DFT results

PW6B95-D3(BJ)//ωB97X-D3(BJ) gives the gas-phase ligand exchange MoH2Cp2 + AlCl3 → MoHCp2Cl + AlHCl2 (remark: not checked against measurements; the saddle lies below the separated products) an enthalpy of activation at 298 K (singlet pathway, from separated reactants) of 11.0 kJ/mol.
r²SCAN-D4//PBE0-D3(BJ) gives the gas-phase reaction TeH(NiPr2) → TeH(NHiPr) + propene (remark: not checked against measurements) a one-step enthalpic barrier at 298 K of 233.7 kJ/mol.
PBE0-D3(BJ) predicts that the gas-phase reaction GeH3(OEt) → GeH3(OH) + C2H4 (remark: not checked against measurements) has a one-step enthalpic barrier at 298 K of 257.1 kJ/mol and a one-step activation entropy at 298 K and 1 bar of 10 J/(mol K).
CCSD(T)//ωB97X-D3(BJ) predicts that gas-phase ligand exchange between SiH3N(CH3)2 and SiH2I2 to form SiH3I and SiH2IN(CH3)2 (remark: not checked against measurements; its basis overbinds saddles with such heavy atoms, so the barrier is probably too low) has an enthalpy of activation at 298 K (singlet pathway, from separated reactants) of 44.8 kJ/mol.
PBE0-D3(BJ)//ωB97X-D3(BJ) gives the gas-phase oxidative addition Pt(acac)2 + NH3 → PtH(acac)2(NH2) (acac: acetylacetonate) (remark: the same calculation in ωB97M-V missed its lab check on activation energies) an enthalpy of activation at 298 K (singlet pathway, from separated reactants) of 162.9 kJ/mol.
r²SCAN-D4//PBE0-D3(BJ) predicts that the gas-phase reaction HfCp(OiPr)3 → HfCpH(OiPr)2 + Me2CO (remark: not checked against measurements; the saddle lies below the separated products) has a one-step enthalpic barrier at 298 K of 194.2 kJ/mol.
PBE0-D3(BJ)//ωB97M-V predicts that the gas-phase reaction TiEt4 + HF → TiEt3F + C2H6 (remark: not checked against measurements; the reactants first form a complex; the barrier from the reactants' complex may be much higher) has a ΔH‡ (298 K), one step, relative to separated reactants of -14.4 kJ/mol.
r²SCAN-D4//PBE0-D3(BJ) gives the gas-phase reaction InH2(CF3) → InH + CHF3 (remark: not checked against measurements) a one-step enthalpic barrier at 298 K of 193.0 kJ/mol.